According to r2SCAN+rVV10, the band of the Si-O stretch of OH bonded to Si and Ta (mixed with the Si-O stretch of OH bonded to Si; one mode per cell) at the reacting site before the step Ta-O-H* + HfCl4 → Ta-O-HfCl3* + HCl (earlier: TaCl5 binds at O-H and loses Cl as HCl, then H2O replaces the grafted group's Cl with OH, releasing HCl (four times)) on α-cristobalite SiO2(101) with 4.9 single silanols per nm² (1.6 nm² cell) has an average bond length for the stretching mode of 1.644 angstrom, a Cartesian IFC between the bonded atoms in the bond direction of 23.1 eV/Å² and a proportion of the band due to the named motion of 45 %.